Calculated properties

## Cs2RbAu3 in P4/mmm
HSE06 results
calculated smallest direct gap: 1.74 eV
bandgap calculated with spin–orbit coupling (SOC): 0.82 eV
calculated SOC-corrected minimum direct gap: 1.38 eV

## TlAcGeS4 in P21/m
HSE06 results
calculated smallest direct gap: 3.04 eV
bandgap calculated with spin–orbit coupling (SOC): 2.86 eV
calculated SOC-corrected minimum direct gap: 2.97 eV